First-principles data

BaAg2 (P6/mmm), (11-20) surface, 7.2 Å film by optB88-vdW (remark: doubtful: it includes the strain energy of another functional's geometry) -> specific surface energy 0.7 J/m^2